First-principles data

Ba2ZrGeO6 in Fm-3m; HSE06; theoretical least direct gap 5.65 eV
AuCs2BrCl6 in No. 12; r2SCAN+rVV10; energy of formation -1.3 eV/atom
Be3CuMn2 in No. 194; r2SCAN; net moment 0.0 μB/atom
ZnBa3O4 in No. 167; r2SCAN; density 6.03 g/cm³; energy above competing phases 27 meV/atom; cohesive energy 4.87 eV/atom